Simulation summary

Calculations on tetragonal NiCo₂W (P4/mmm, #123) (uniaxial strain ∥ [001]: -1.2%) with DFT-PBEsol (remark: doubtful: the average over energy may be far from the value at the Fermi level itself, and can even change the other way) yield an electronic density of states near the Fermi level (within about 0.2 eV) of 0.503 states/eV per atom.

With hybrid DFT (HSE06), we obtain for orthorhombic Ni₅Ru (Amm2, #38) an electronic density of states near the Fermi level (within about 0.2 eV) of 0.335 states/eV per atom, a spin polarization near the Fermi level of -27.22 % and a maximum local spin moment of 1.718 μB.